First-principles data

A Hg-on-Au substitution in AuRb (space group Pm-3m) (1 in every 16 substituted) was studied in DFT-r2SCAN, where its unit-cell parameter a equals 4.108 Å, its average distance from the dopant site to its 8 nearest neighbors equals 3.688 Å and its volume change per atom equals 0.702 %.

Within DFT-PBEsol, Sr substituting for Na in NaI (space group I4/mmm) (under -1.2% of biaxial strain in the (001) plane, 1 in 16) is found to have a unit-cell parameter a of 4.466 Å, a unit cell dimension c of 6.593 Å, an average distance from the dopant site to its 6 nearest neighbors of 3.224 Å and a volume change per atom of 2.427 %.

AlGaInAs3 (space group Pm) was studied in DFT-r2SCAN, where its unit-cell parameter a equals 7.132 Å, its unit-cell parameter b equals 4.111 Å and its unit cell dimension c equals 10.06 Å.

Within DFT-PBE, a Sb-on-Hg substitution (site 1 of 4) in Hg4MgS5 (space group Cm) (1 in every 12 substituted) is found to have a unit-cell parameter a of 7.261 Å, a unit-cell parameter b of 4.212 Å, a unit cell dimension c of 17.33 Å, an average distance from the dopant site to its 4 nearest neighbors of 2.646 Å and a volume change per atom of 0.817 %.

cuprostibite (Cu2Sb) was studied in DFT-r2SCAN, where its unit-cell parameter a equals 3.999 Å and its unit cell dimension c equals 6.059 Å. As measured, it has a = 3.99, c = 6.09 Å (Cu2Sb type).

Within DFT-PBE, N substituting for O (site 1 of 2) in SiCO4 (space group C2221) (6.25% N) is found to have a unit-cell parameter a of 6.382 Å, a unit-cell parameter b of 6.373 Å, a unit cell dimension c of 6.286 Å, a mean nearest-neighbor distance dNN of the dopant site of 1.419 Å and a volume change per atom of 0.640 %.

Al2CuIr (space group P4/mmm) was studied in DFT-PBEsol, where its unit-cell parameter a equals 2.965 Å, its unit cell dimension c equals 5.979 Å, its crystal density equals 9.783 g/cm^3, its average nearest-neighbor distance equals 2.567 Å and its shortest interatomic distance equals 2.559 Å.

Sb2InP3 (space group P-6m2) was studied in DFT-PBEsol, where its unit-cell parameter a equals 4.579 Å, its unit cell dimension c equals 8.515 Å, its crystal density equals 4.847 g/cm^3, its average nearest-neighbor distance equals 2.643 Å and its shortest interatomic distance equals 2.643 Å.

Ni2SrGe2 (space group I4/mmm) was studied in DFT-PBE, where its unit-cell parameter a equals 4.194 Å, its unit cell dimension c equals 10.33 Å, its crystal density equals 6.405 g/cm^3, its average nearest-neighbor distance equals 2.566 Å and its shortest interatomic distance equals 2.382 Å. As measured, it has a = 4.178, c = 10.252 Å (ThCr2Si2 type, polycrystal, powder X-ray diffraction).

TaMoS3Se (space group P3m1) was studied in rev-vdW-DF2, where its unit-cell parameter a equals 3.276 Å and its unit cell dimension c equals 12.45 Å.

Within DFT-r2SCAN, a Zr-on-Ti substitution in TiSb2 (space group I4/mcm) (1 in every 8 substituted) is found to have a unit-cell parameter a of 6.722 Å, a unit cell dimension c of 5.861 Å, an average distance from the dopant site to its 10 nearest neighbors of 2.990 Å and a volume change per atom of 1.680 %.

Within DFT-PBEsol, Sb substituting for Te in alpha-GeTe (space group R3m) (1 in 16) is found to have a unit-cell parameter a of 4.133 Å, a unit cell dimension c of 10.44 Å, an average distance from the dopant site to its 6 nearest neighbors of 2.888 Å and a volume change per atom of -1.183 %.